Calculated properties

Within r2SCAN+U, LiCr2O4 (space group P2/m) is found to have a formation enthalpy of -2.14 eV per atom. Cs2MgTi5O12 (space group C2) was studied in r2SCAN+rVV10, where its formation enthalpy equals -3.20 eV per atom. LaMnSi3 (space group I4mm) was studied in DFT-r2SCAN, where its formation enthalpy equals -0.41 eV per atom. In the lab, FeCl2 (lawrencite, R-3m) shows a formation enthalpy of -341.8 kJ/mol (298 K). Within r2SCAN+U, FeCl2 (space group I-42d) is found to have a formation enthalpy of -1.14 eV per atom. Li2Mg(CO3)2 (space group R-3) was studied in r2SCAN+rVV10, where its formation enthalpy equals -2.13 eV per atom. In experiments on AlP (F-43m), the formation enthalpy is -166.5 kJ/mol (single crystal, 298 K). wurtzite AlP (space group P63mc) was studied in DFT-HSE06, where its formation enthalpy equals -0.73 eV per atom. Within r2SCAN+U, Sr2CrCl6 (space group C2) is found to have a formation enthalpy of -2.29 eV per atom. Na2BaSnTe4 (space group I-42m) was studied in DFT-r2SCAN, where its formation enthalpy equals -1.06 eV per atom.